monoclinic GeSi2N4 in P2_1/m (+1.6% biaxial strain in the (001) plane, other dimensions held) was studied in DFT-PBE, where its mean distance to the closest neighbouring atom equals 1.771 Å, its d_min(N–first shell) equals 1.750 Å and its first-shell N bond distance (max.) equals 1.885 Å.
tetragonal HgPbSSe in P4/mmm (on the lattice of PbCdSSe) was studied in DFT-PBEsol, where its mean distance to the closest neighbouring atom equals 2.865 Å and its mean distance between the mercury site and the 6 closest atoms equals 2.882 Å.